Within r2SCAN ΔSCF on r2SCAN+rVV10 geometries, an F atom (bonded to W, and to Ti of the surface; F-W 2.15 Å, F-surface Ti 1.94 Å) of intact adsorbed WF6 on bare TiSi₂ (001) substrate (C54 phase) (adsorbed at an areal density of 0.64/nm²) (remark: its lab check passed, but had no case like this; the thin slab distorts; the surface is metastable, as it has a lower form; at best metastable, as a reacted form is lower) is found to have an EB(F 1s) (EF = 0, calibrated to one experimental line) of 684.56 eV. An F atom (in F3W; bonded to W) of the adsorbed product of the step WF4* → WF3* + F* (earlier: WF6 dissociates at its bond to F, then the fragment gives F to the face) on adsorbate-free Mo(110) (adsorbed at an areal density of 0.89/nm²) was studied in RPBE ΔSCF on r2SCAN+rVV10 geometries (remark: its lab check passed, but had no case like this; the product may have lower forms), where its EB(F 1s) (EF = 0, calibrated to one experimental line) equals 683.47 eV.